Simulation summary

Al₃Ga₃P₂As₄ [P3m1, trigonal] by TPSSh => computed band gap 1.68 eV
Ca4Cu8SnGeAs6 [I-42m] by HSE => heat of formation -0.56 eV/atom
bismuth telluride (Bi₂Te₃) [P3̄m1, trigonal], biaxially strained by -2% in the (0001) plane by HSE06+D3 => CBM effective mass 0.13 m_0 [lab value: unstrained Bi2Te3 (tetradymite, R-3m): electron mass = 0.58 m_e (density-of-states)]
intermetallic VMnFeMg [P4/nmm, tetragonal] by r²SCAN (remark: doubtful) => magnetic moment per atom 1.06 Bohr magnetons per atom
Ca₅MgTe₅S [Cm, monoclinic], under biaxial strain of +1.5% in the (100) plane, other dimensions fixed by PET-MAD-S 1.6+D3(BJ) (machine-learned potential) => strain energy 4.004 meV atom⁻¹, mean biaxial stress (tension positive) 1.429 GPa
AgAlSiTe₄ [I4̄, tetragonal], uniaxial [001] strain of +2.4% by r²SCAN => directionally averaged hole effective mass (harmonic mean) 0.329 m_0, strain energy 1.561 meV atom⁻¹, uniaxial stress σ (positive in tension) 0.710 GPa
monoclinic HfO₂ [P2₁/c, monoclinic], +1.5% shear deformation between [010] and [001] by LMBJ (remark: doubtful) => directionally averaged hole effective mass (harmonic mean) 2.610 m_0
C₃H₆NSb [C2/c, monoclinic], under 4 GPa by PBEsol+D3 => computed Eg^dir 3.173 eV